Computed values

Formula, System, Functional, Remark, Result
amorphous SiO2 with 4.1×10¹⁴ OH/cm², "reaction O-H* + SiPh(OMe)3 → O-Si(OMe)3* + C6H6 (first ligand exchange), slab model with a 1.45 nm² lateral cell", r2SCAN+rVV10, this method missed its lab check on barriers; one patch of a glass that a learned potential made, "activation barrier (from the adsorbed state) 1.70 eV; transition-state energy (relative to the separated reactants) 0.24 eV; reverse barrier (from the adsorbed products) 2.49 eV; overall barrier (largest rise from any state to a later one, desorption included) 1.70 eV"
Si(111) with a single hydrogen atom chemisorbed on each first-layer silicon atom, "etch step (*Si)GeCl3 → *SiCl + GeCl2(g) (GeCl2 leaving), simulation box with 1.15 nm² in-plane area", HSE06-D3(BJ)//r2SCAN+rVV10, r2SCAN+rVV10 missed its lab check on barriers, activation barrier 1.27 eV; reverse barrier (from the adsorbed products) 0.79 eV
amorphous Si3N4 with 4.3 NH2 and 4.3 NH per nm², "reaction Ru(PhEt)(Et-chd) → Ru(PhEt)* + Et-chd (Ru(PhEt)(Et-chd) = (1-ethyl-1,4-cyclohexadiene)(ethylbenzene)ruthenium), 1.16 nm² cell", r2SCAN+rVV10, "this method missed its lab check on barriers; a lower path may exist; an approximate top, which may be no true saddle; crowded by its periodic images; its edge-sharing tetrahedra may be unusually reactive; one patch of a glass that a learned potential made; the slab has a lower form", activation barrier (from the adsorbed state) 2.09 eV